DFT results

[r2SCAN] β-Ga2O3 (C2/m), C on O's site next to F on O's site (remark: C_O–F_O(+6) may not be converged; C_O–F_O(+5) may not be converged): transition level (6+/5+) above E_v = -0.41 eV
[r2SCAN] Y0.246Ho0.754N (Fm-3m), random alloy: formation energy per atom = -2.02 eV/atom
[r2SCAN+rVV10] CuGaTe4Zn2(110) (I-42m, tetragonal), terminated by CuGaTe2 over Zn2Te2, from the bulk band edges: IP = 4.99 eV
[r2SCAN with HSE06 band edges] cubic N4Si3, Si self-interstitial (Si_i): zero-phonon transition energy for hole capture by the q = +3 defect = 2.47 eV, lattice relaxation energy for hole capture by the +3 charge state = 1.90 eV
[r2SCAN+rVV10] AsBiSe(110) (C2/m, monoclinic), terminated by Se over BiAs: Δz of surface Se (positive away from the slab center) = 0.17 angstrom
[r2SCAN with HSE06 band edges] LaBiCu2O2Se2 (P4mm), F on Se's site, site 1b at 0.5 0.5 0.82, in the growth that favours it most: energy of formation for net charge +1 with the electron chemical potential at the VBM = 0.96 eV, energy of formation for net charge 0 with the electron chemical potential at the VBM = 1.97 eV, energy of formation for net charge -1 with the electron chemical potential at the VBM = 3.28 eV
[r2SCAN] ClCsF3Sb(101) (I-42m, tetragonal), terminated by a half-occupied layer of F over a half-occupied layer of F and F, from the bulk band edges: EA = 2.71 eV
[r2SCAN with HSE06 band edges] alpha-O6P2Zn, Li-for-Zn substitution (LiZn) (remark: further charges may be stable): zero-phonon line energy E_ZPL for capture of an electron by the defect with charge 0 = 5.38 eV, relaxation energy for electron capture in charge state 0 = 1.52 eV, average vibrational quantum for electron capture by a centre of charge 0 = 101 meV, lower bound on the Huang–Rhys factor S for electron capture in charge state 0 = 15.1, classical activation energy for non-radiative electron capture by a centre of charge 0 = 2.46 eV, PL peak position for radiative electron capture by the 0 charge state = 3.86 eV